Simulation summary

crystal, symmetry, case, theory, remark, result
m-phase Hf₀.₅Zr₀.₅O₂ (P21/c) with a germanium content of 3.12% of all cations, -, "stress-free, one quasi-random Zr16Hf15GeO64 cell", r²SCAN+rVV10, not checked against measurements, pseudocubic short-axis length 5.105 Å; intermediate pseudocubic lattice parameter 5.180 Å; largest pseudocubic lattice parameter 5.297 Å
[AuCl₂(OH)(H₂O)] in water, -, "square planar, singlet", ωB97M-V/SMD//B3LYP-D4 with no outer waters, -, intrinsic atomic orbital partial charge on gold 1.30 e; ⟨q_IAO⟩ of the Cl ligands -0.53 e; intrinsic atomic orbital (IAO) charge of the hydroxo ligand -0.45 e; IAO charge on the water ligand 0.21 e; net atomic charge of the most positive H from IAO population analysis 0.459 e
a-Al₂O₃/a-InGaZn₄O₇ stack, -, Ga atom (bonded to 3 O at 1.86 to 1.89 Å and 1 N at 1.88 Å; bonded to the added N; 0.4 Å into the amorphous Al2O3 from the interface) at an O vacancy with added NH (charge 0; at the interface) in a stack, HSE06 ΔSCF, atoms' shifts narrowly missed their lab check; one small model of the interface; includes a wider rearrangement of the stack; atoms move off their sites; includes this model's interface dipole, Ga 2p CLS vs. mean BE inside defect-free a-InGaZn₄O₇ 0.15 eV
amorphous HfO2 with 6.7 OH per nm², -, "(cyclopentadienyl)tris(dimethylamido)hafnium adsorbed on a full inhibitor layer of butylphosphonic acid (bound by BuPO3H2 + OH* → PC4H10O3* + H2O; 3.3 per nm²), less one molecule per cell,, 1.19 nm² cell", r²SCAN+rVV10, one patch of a glass that a learned potential made, shortest distance from the molecule's N to an inhibitor's H 1.71 Å; height of the precursor Hf atom above the topmost heavy atom of the undisturbed layer -0.9 Å; Bader net charge of the adsorbate 0.10 e
BP, F-43m, "Frank partial of interstitial type, Burgers vector 1/3⟨111⟩, line along ⟨110⟩, fault plane (111), lowest core structure found, dipole array with cores 16 Å apart", r2SCAN, "not checked against measurements; the cell has little or no gap, so it may not be converged", minimum bond angle at the P core 80 deg; maximum bond angle at the P core 144 deg
alpha-Al2O3, R-3c, "N on O's site next to Si on Al's site, charge 0, atom: O with 1 Si at 1.79 Å and 3 Al at 1.91 to 2.05 Å, 1.8 Å from the defect", r2SCAN, -, ground-state q_Bader(O) -1.67 e; Δq_Bader(O) relative to the pristine bulk 0.00 e
polar orthorhombic Hf₀.₅Zr₀.₅O₂ (space group 29) with cation-site Gd at 12.5% and compensating O vacancies on 3.12% of the O sublattice, -, "(111) film at 0% biaxial strain, one quasi-random Hf14Zr14Gd4O62 cell", HSE06 on r²SCAN+rVV10 geometries, not checked against measurements; 4f levels left out, theoretical band-gap energy (counting any defect levels) 5.27 eV
an isolated pair of neutral He and Cr atoms, -, "lowest electronic state found, spin-unrestricted", scalar-relativistic r²SCAN, -, expectation value of S² at a separation of 0.25 Å 2.00; expectation value of S² at a separation of 0.3 Å 2.00; expectation value of S² at a separation of 0.35 Å 2.00; expectation value of S² at a separation of 0.4 Å 2.00; expectation value of S² at a separation of 0.45 Å 0.00; expectation value of S² at a separation of 0.5 Å 0.00
bare W(110) slab, -, "dicarbonyl(methylcyclopentadienyl)(nitrosyl)molybdenum adsorbed on a full inhibitor layer of acetic acid (bound by AcOH → C2H3O2* + ½ H2; 7.4 per nm²), less one molecule per cell,, 1.48 nm² cell", optB88-vdW//r²SCAN+rVV10, not checked against measurements, molecular adsorption energy (negative if bound) -0.62 eV
"VN/Al₀.₆₇Sc₀.₃₃N/VN stack in short circuit ((0001)-oriented wurtzite film, V-terminated (111) electrodes)", -, "8 cation planes thick, ordered alloy with zigzag chains of the rarer cation, rock-salt VN strained to fit the film, abrupt single-domain model, planes counted from the interface that the polarization points away from", r²SCAN+rVV10, not checked against measurements; an electrode reconstructed, mean net Bader charge on the cations of cation layer 7 2.23 e; mean net Bader charge on the cations of cation layer 8 1.81 e
"amorphous mixed oxide of indium, gallium and zinc in the atomic proportions 2:2:1", -, hydroxyl's H at interstitial H (charge -1; with two electrons trapped on metals), LAK on r²SCAN geometries, "such values missed their lab check, which had only other elements; a learned potential made the glass; some sites may ionize in a larger cell; some sites aren't minima in HSE06; some sites include a lasting rearrangement of the glass; most sites are probably less stable than at charge +1", "²H quadrupole coupling e²qQ/h (C_Q), average magnitude over the 5 sites with the H-bearing O bonded to 2 In and 1 Zn 0.232 MHz; size of the quadrupole coupling C_Q of ²H (mean over the 6 sites where its O is bonded to 3 In) 0.216 MHz; ²H quadrupole coupling e²qQ/h (C_Q), average magnitude over the 4 sites with the H-bearing O bonded to 1 In and 1 Ga 0.248 MHz; size of the quadrupole coupling C_Q of ²H (mean over the 4 sites where its O is bonded to 1 In, 1 Ga and 1 Zn) 0.253 MHz"
TaN, P-6m2, "Ag on Ta's site, rich limits set by the pure elements or spontaneous vacancies, ignoring other compounds", optB86b-vdW on r²SCAN geometries, not checked against measurements, dissolution energy of Ag from bulk Ag (Ta-rich) 5.08 eV; dissolution energy of Ag from bulk Ag (N-rich) 2.41 eV
amorphous In-Ga oxide (In:Ga = 3:1), -, "O atom (bonded to 3 In at 2.09 to 2.15 Å), defect-free, quenched sample 1", HSE06 on r²SCAN geometries, such values missed their lab check; a learned potential made the glass, nuclear quadrupole coupling constant C_Q of ¹⁷O 5.65 MHz
Ti-N bond breaking by aqueous H₃PO₄ etchant on surface-oxidized Ti nitride (surface cluster model Ti(OH)₃-NHTi(OH)₃), -, "3 further explicit waters, etchant at 1 mol/L, a path on which the metal first binds the new group", r²SCAN-D4/SMD//B3LYP-D4, "this method missed its lab check; the metal has fewer neighbors than in many solids, so may react far more easily than its film; the metal may hold too few waters; ωB97M-V's barriers on metals are below measured ones; forms with a further bridge, which can be much lower, were left out", activation free energy at 25 °C (largest rise from the reactants or any earlier minimum) 36.8 kJ mol⁻¹; base-10 logarithm of the per-bond Eyring rate in s⁻¹ at 25 °C and an etchant concentration of 1 mol L⁻¹ 6.4
surface decomposition of CH₃CH* to CH₃C* + H* on the Si termination of Mo₅Si₃(110), -, -, harmonic transition-state theory on rev-vdW-DF2, this method missed its lab check on barriers, base-10 logarithm of the forward reaction rate constant in s⁻¹ at 200 °C 8.2; base-10 logarithm of the forward reaction rate constant in s⁻¹ at 300 °C 9.1; base-10 logarithm of the forward reaction rate constant in s⁻¹ at 400 °C 9.7; base-10 logarithm of the per-site reverse rate constant in s⁻¹ at 300 °C and unit coverages 4.9
half-Heusler MgPdSb, F-43m, "(001) top surface, current along [110], single crystal with fully diffuse surfaces", r²SCAN + a Boltzmann size-effect model, not checked against measurements; its bulk resistivity comes from a calculation that missed its lab check, resistivity at 295 K for a film thickness of 5 nm 21.1 micro-ohm cm; resistivity at 295 K for a film thickness of 10 nm 16.0 micro-ohm cm; resistivity at 295 K for a film thickness of 20 nm 13.1 micro-ohm cm